Simulation summary

formula  symmetry  method  result
pyrochlore V₂Lu₂O₇  Fd-3m, #227  r2SCAN+U  lead of the best altermagnetic order over the best other -14.4 meV per magnetic atom
perovskite ScYO₃  -  the RPA on formation and cohesion (on r2SCAN's orbitals)  cohesive energy by the RPA 7.00 eV per atom; formation energy by the RPA -3.89 eV per atom